Computed values

tetragonal SnTiY in #129, in the unit cell of YTiGe
functional: DFT (LDA)
density of states within about 0.2 eV of the Fermi level: 1.096 states/eV per atom